FeMnYSi₂(100) slab [I4̄m2, no. 119], 3.8 Å film by PET-OMat-S (machine-learned potential) -> surface energy 1.85 J/m2
r-Al₂Ti, substitutional Zn on the Ti site, 1 in 8 by DFT (r2SCAN) -> substitution energy 1.82 eV
Mn₄VHf [F4̄3m, no. 216], substitutional Ta on the Hf site, 1 in 4 by vdW-DF2 (remark: doubtful: it includes the strain energy of another functional's geometry) -> substitution energy 0.26 eV
AlB2-type YB2 [P6/mmm], F substituting for B, 1 in 36 by DFT (r2SCAN) -> substitution energy -1.30 eV